{"compound": "CaCu₂O₄Sb₂Se₂", "space_group": "P1̄", "system": "point defect P(Se), 1 out of 8", "method": "r²SCAN+D3(BJ)", "remark": "doubtful", "substitution energy E_sub [eV]": 1.09}
{"compound": "wolframite-type indium vanadate", "space_group": "P2/c", "system": "point defect Zn(In), 1 out of 4", "method": "DFT-HSE06", "remark": "doubtful: it includes the strain energy of another functional's geometry", "substitution energy E_sub [eV]": 2.85}
{"compound": "ZrAu2Ga", "space_group": "Fm-3m", "system": "Cd substituting for Au, 1 in 16", "method": "optB88-vdW", "remark": "doubtful: it includes the strain energy of another functional's geometry", "substitution energy E_sub [eV]": 0.96}
{"compound": "zinc silicate phase II", "system": "point defect As(Zn), 1 out of 8", "method": "SevenNet-l3i5 (machine-learned potential)", "substitution energy E_sub [eV]": 3.23}
{"compound": "BiK₂ScTe₄", "space_group": "P2/m", "system": "point defect Pb(Bi), 1 out of 4", "method": "mBEEF", "remark": "doubtful: it includes the strain energy of another functional's geometry", "substitution energy E_sub [eV]": 0.39}
{"compound": "Al₈Ge", "space_group": "I4/mmm", "system": "point defect Zn(Al) (next to 11 Al and 1 Ge), 1 out of 24", "method": "DFT-HSE06", "remark": "doubtful: it includes the strain energy of another functional's geometry", "substitution energy E_sub [eV]": 0.15}
{"compound": "In₂SSe₃Zn", "space_group": "P1", "system": "point defect Br(Se) (site 2 of 3), 1 out of 15", "method": "r²SCAN+rVV10", "remark": "doubtful: it includes the strain energy of another functional's geometry", "substitution energy E_sub [eV]": 0.88}
{"compound": "tetragonal sodium borohydride", "space_group": "P4₂/nmc", "system": "point defect Ga(B), 1 out of 8", "method": "DFT-PBEsol", "substitution energy E_sub [eV]": 2.00}